First-principles data

| Crystal | Case | Method | Remark | Thermochemical threshold energy at 0 K [eV] |
|---|---|---|---|---|
| the gas-phase dissociative electron attachment e⁻ + SiCl2(NHtBu) → SiCl(NHtBu)⁻ + Cl | - | r²SCAN-D4//ωB97X-D3(BJ) | not checked against measurements | 2.62 |
| gas-phase dissociative electron attachment e⁻ + Sn(CH2SiMe3)Cl3 → SnCl3⁻ + CH2SiMe3 | - | B2GP-PLYP-D3(BJ)//ωB97X-D3(BJ) | not checked against measurements | -1.09 |
| gas-phase dissociative electron attachment e⁻ + TaO(OMe)3 → Ta(OMe)3⁻ + O | - | B2GP-PLYP-D3(BJ)//ωB97X-D3(BJ) | not checked against measurements; spin-contaminated | 8.53 |
| gas-phase ion-pair dissociation e⁻ + C₂F₅CH₂OH → CF₃CFCH₂OH⁺ (rearranged) + F⁻ + e⁻ | parent molecule: 2,2,3,3,3-pentafluoro-1-propanol | r²SCAN-D4//ωB97X-D3(BJ) | not checked against measurements | 9.96 |
| the gas-phase dissociative ionization e⁻ + AlH(AsH3) → AlH⁺ + AsH3 + 2 e⁻ | - | r²SCAN-D4//ωB97X-D3(BJ) | not checked against measurements; the neutral has a lower form | 8.28 |
| gas-phase dissociative ionization e⁻ + SnH2(iPr) → SnH(iPr) + H⁺ + 2 e⁻ | - | PBE0-D3(BJ)//ωB97X-D3(BJ) | not checked against measurements | 15.66 |
| the gas-phase dissociative ionization e⁻ + C2F3I → C2F3⁺ + I + 2 e⁻ | parent molecule: trifluoroiodoethylene | B2GP-PLYP-D3(BJ)//ωB97X-D3(BJ) | this method's mean absolute error is over its lab check's limit; a ground state's spin is unsure | 12.81 |
| the gas-phase dissociative electron attachment e⁻ + ReO3Me → ReO2Me⁻ + O | - | ωB97M-V//ωB97X-D3(BJ) | not checked against measurements | 4.18 |
| gas-phase dissociative electron attachment e⁻ + AlH2(OiPr) → AlH2⁻ + OiPr | - | B2GP-PLYP-D3(BJ)//ωB97X-D3(BJ) | not checked against measurements | 4.12 |
| Pb–Cl bond scission on electron attachment to gas-phase PbCl giving Pb⁻ and neutral Cl | - | r²SCAN-D4//ωB97X-D3(BJ) | not checked against measurements | 2.70 |
| dissociative electron capture by gaseous WCl₅(NH₂) to give WCl₄(NH₂)⁻ and atomic chlorine | - | ωB97M-V//ωB97X-D3(BJ) | not checked against measurements; far from the other functionals | -1.43 |
| electron-impact production of Cl⁺ from gaseous GeCl with neutral Ge and 2 free electrons in the final state | - | PBE0-D3(BJ)//ωB97X-D3(BJ) | not checked against measurements; an atom's spin-orbit lowering may be too small | 17.07 |
| electron-impact fragmentation of HOCH₂CH₂OH gas into the cation HOCHCH₂OH⁺ and the atomic anion H⁻ | parent molecule: ethylene glycol | B2GP-PLYP-D3(BJ)//ωB97X-D3(BJ) | not checked against measurements | 10.02 |
| appearance of H⁺ from gaseous CH₃CF₃ under electron impact (co-products: CF₃CH₂ + 2 e⁻) | parent molecule: 1,1,1-trifluoroethane | B2GP-PLYP-D3(BJ)//ωB97X-D3(BJ) | this method's mean absolute error is over its lab check's limit | 17.99 |
| gas-phase electron-impact dissociative ionization MoH₂Cl₃ + e⁻ → MoH₂Cl₂⁺ (rearranged) + Cl + 2e⁻ | - | B2GP-PLYP-D3(BJ)//ωB97X-D3(BJ) | not checked against measurements; a ground state's spin is unsure | 12.03 |
| the gas-phase dissociative electron attachment e⁻ + TaH2F2 → TaHF2⁻ + H | - | r²SCAN-D4//ωB97X-D3(BJ) | not checked against measurements | 2.25 |
| gas-phase dissociative electron attachment e⁻ + PH(tBu) → P(tBu)⁻ + H | - | CCSD(T)//ωB97X-D3(BJ) | not checked against measurements | 2.36 |
| gas-phase ion-pair formation e⁻ + SeMe(iPr) → Se(iPr)⁻ + CH3⁺ + e⁻ | - | PBE0-D3(BJ)//ωB97X-D3(BJ) | not checked against measurements | 10.83 |
| the gas-phase dissociative ionization e⁻ + Cu(acac)(PH3) → Cu(acac)⁺ + PH3 + 2 e⁻ | acac: acetylacetonato | PBE0-D3(BJ)//ωB97X-D3(BJ) | not checked against measurements; the double hybrid and the other functionals disagree | 8.91 |
| the gas-phase dissociative electron attachment e⁻ + InMe2Ph → InMe2⁻ + Ph | - | ωB97M-V//ωB97X-D3(BJ) | not checked against measurements | 1.99 |
| gas-phase DEA reaction Ta(CF₃)Cl₄ + e⁻ → Ta(CF₃)Cl₃ + Cl⁻ | - | PBE0-D3(BJ)//ωB97X-D3(BJ) | not checked against measurements | 0.20 |
| gas-phase dissociative ionization e⁻ + GaMe2(GeH3) → GaMe2 + GeH3⁺ + 2 e⁻ | - | r²SCAN-D4//ωB97X-D3(BJ) | not checked against measurements | 10.92 |
| gas-phase dissociative electron attachment e⁻ + n-C3F7I → C2F5 + CF2I⁻ | parent molecule: heptafluoro-1-iodopropane | PBE0-D3(BJ)//ωB97X-D3(BJ) | not checked against measurements | 1.16 |
| TiCl₂I⁺ + Cl + 2e⁻ channel in electron ionization of gaseous TiCl₃I | - | B2GP-PLYP-D3(BJ)//ωB97X-D3(BJ) | not checked against measurements | 12.45 |